Calculations on Pd₂Ag₆Au (P4₂/mnm) with r2SCAN yield a ħω_p of 6.94 eV, an rms band velocity at the Fermi level of 10.7 ×10⁵ m/s, a λ × ρ_0 of 11.2 ×10⁻¹⁶ Ω m², a smallest intraband plasma frequency of 6.79 eV, an ω_p,max of 7.01 eV and a product of resistivity and electron mean free path along the most favourable axis of 11.0 ×10⁻¹⁶ Ω m².

With r2SCAN, we obtain for YRh₂Pt₃ (Cmmm) a ħω_p of 5.07 eV, an rms band velocity at the Fermi level of 5.06 ×10⁵ m/s, a λ × ρ_0 of 10.6 ×10⁻¹⁶ Ω m², a smallest intraband plasma frequency of 4.54 eV, an ω_p,max of 5.71 eV and a product of resistivity and electron mean free path along the most favourable axis of 8.35 ×10⁻¹⁶ Ω m².

Calculations on AgCu2MnS4 (I-42m) with r2SCAN yield a ħω_p of 2.66 eV, an rms band velocity at the Fermi level of 3.21 ×10⁵ m/s, a λ × ρ_0 of 24.5 ×10⁻¹⁶ Ω m², a smallest intraband plasma frequency of 2.57 eV, an ω_p,max of 2.83 eV and a product of resistivity and electron mean free path along the most favourable axis of 23.4 ×10⁻¹⁶ Ω m².

With r2SCAN, we obtain for Zr₄IrPd (P4/mcc) a ħω_p of 2.48 eV, an rms band velocity at the Fermi level of 2.11 ×10⁵ m/s, a λ × ρ_0 of 18.8 ×10⁻¹⁶ Ω m², a smallest intraband plasma frequency of 2.35 eV, an ω_p,max of 2.72 eV and a product of resistivity and electron mean free path along the most favourable axis of 16.8 ×10⁻¹⁶ Ω m².

With r2SCAN, we obtain for Hf2Zn2Ga (C2/m) a ħω_p of 3.30 eV, an rms band velocity at the Fermi level of 4.49 ×10⁵ m/s, a λ × ρ_0 of 21.3 ×10⁻¹⁶ Ω m², a smallest intraband plasma frequency of 2.83 eV, an ω_p,max of 3.89 eV and a product of resistivity and electron mean free path along the most favourable axis of 16.3 ×10⁻¹⁶ Ω m².

With r2SCAN, we obtain for Ag₂AuF (P4/mmm) a ħω_p of 5.55 eV, an rms band velocity at the Fermi level of 11.2 ×10⁵ m/s, a λ × ρ_0 of 18.4 ×10⁻¹⁶ Ω m², a smallest intraband plasma frequency of 2.86 eV, an ω_p,max of 6.49 eV and a product of resistivity and electron mean free path along the most favourable axis of 13.7 ×10⁻¹⁶ Ω m².

With r2SCAN, we obtain for TiNiPd₂ (P4/mmm) a ħω_p of 2.63 eV, an rms band velocity at the Fermi level of 3.77 ×10⁵ m/s, a λ × ρ_0 of 33.6 ×10⁻¹⁶ Ω m², a smallest intraband plasma frequency of 2.59 eV, an ω_p,max of 2.65 eV and a product of resistivity and electron mean free path along the most favourable axis of 33.1 ×10⁻¹⁶ Ω m².

Calculations on Ti₄CuSnC₂ (P6̄m2) with r2SCAN yield a ħω_p of 3.53 eV, an rms band velocity at the Fermi level of 3.48 ×10⁵ m/s, a λ × ρ_0 of 15.1 ×10⁻¹⁶ Ω m², a smallest intraband plasma frequency of 2.48 eV, an ω_p,max of 3.95 eV and a product of resistivity and electron mean free path along the most favourable axis of 12.4 ×10⁻¹⁶ Ω m².

Calculations on SrMgAgAu (R3m) with r2SCAN yield a ħω_p of 5.63 eV, an rms band velocity at the Fermi level of 8.37 ×10⁵ m/s, a λ × ρ_0 of 13.8 ×10⁻¹⁶ Ω m², a smallest intraband plasma frequency of 3.92 eV, an ω_p,max of 6.32 eV and a product of resistivity and electron mean free path along the most favourable axis of 11.3 ×10⁻¹⁶ Ω m².

Calculations on Hf₃Zr₄TaN₈ (R3̄m) with r2SCAN yield a ħω_p of 7.39 eV, an rms band velocity at the Fermi level of 8.77 ×10⁵ m/s, a λ × ρ_0 of 8.22 ×10⁻¹⁶ Ω m², a smallest intraband plasma frequency of 7.34 eV, an ω_p,max of 7.48 eV and a product of resistivity and electron mean free path along the most favourable axis of 7.98 ×10⁻¹⁶ Ω m².

Calculations on CaPd₃Sb (Imma) with r2SCAN yield a ħω_p of 3.57 eV, an rms band velocity at the Fermi level of 6.00 ×10⁵ m/s, a λ × ρ_0 of 25.4 ×10⁻¹⁶ Ω m², a smallest intraband plasma frequency of 2.59 eV, an ω_p,max of 4.06 eV and a product of resistivity and electron mean free path along the most favourable axis of 21.4 ×10⁻¹⁶ Ω m².

Calculations on Sc₂MnSi₃ (P6₃/mmc) with r2SCAN yield a ħω_p of 2.76 eV, an rms band velocity at the Fermi level of 3.26 ×10⁵ m/s, a λ × ρ_0 of 22.4 ×10⁻¹⁶ Ω m², a smallest intraband plasma frequency of 2.59 eV, an ω_p,max of 3.08 eV and a product of resistivity and electron mean free path along the most favourable axis of 17.6 ×10⁻¹⁶ Ω m².